r2SCAN gives NaO3Ta (Im-3) a G-modulus of 91.4 GPa and a Young's modulus of 227 GPa.
r2SCAN+rVV10 gives LiMnRbTe2 (I-4m2) a G-modulus of 13.4 GPa and a Young's modulus of 34 GPa.
r2SCAN+U predicts that Al2O8PV (Amm2) has a G-modulus of 78 GPa and a Young's modulus of 191 GPa.
r2SCAN gives NaRhSi (Pnma) a G-modulus of 41 GPa and a Young's modulus of 109 GPa.
PBE gives ReSi (P213) a G-modulus of 93 GPa and a Young's modulus of 247 GPa.
r2SCAN gives Ge2Ni2Th (I4/mmm) a G-modulus of 49 GPa and a Young's modulus of 133 GPa.
r2SCAN gives Li2MoO4 (Fd-3m) a G-modulus of 39.6 GPa and a Young's modulus of 101 GPa.
r2SCAN gives BiO5SrV (P-1) a G-modulus of 26.7 GPa and a Young's modulus of 66 GPa.
PBE gives B3O6Tb (Ibam) a G-modulus of 61.2 GPa and a Young's modulus of 161 GPa.
r2SCAN predicts that SrRh2 (Fd-3m) has a G-modulus of 41 GPa and a Young's modulus of 110 GPa.
r2SCAN+U gives O13U5 (Pbcm) a G-modulus of 58 GPa and a Young's modulus of 154 GPa.
r2SCAN predicts that EuPtH3 (Pm-3m) has a G-modulus of 41 GPa and a Young's modulus of 109 GPa.